{"formula": "Sr₂Au₃InAl₄ intermetallic", "sg": "P-4m2, no. 115", "xc": "r²SCAN", "interband imaginary permittivity ε″ at 3 eV": 8.9, "interband imaginary permittivity ε″ at 5 eV": 5.5}
{"formula": "Y₃CSe₂", "sg": "Immm, no. 71", "xc": "r²SCAN", "interband imaginary permittivity ε″ at 3 eV": 6.4, "interband imaginary permittivity ε″ at 5 eV": 6.4}